compound  symmetry  functional  result
Ga4BP5  R3m  PBEsol  orientationally averaged effective hole mass (harmonic average) 0.224 m_e; VRH shear modulus G 57.98 GPa; Hill-averaged Young's modulus 144.1 GPa; elastic stiffness constant C11 170.3 GPa; elastic stiffness constant C12 54.91 GPa
CdHgZn6Te3Se5  Cm  r2SCAN  theoretical band-gap energy 0.69 eV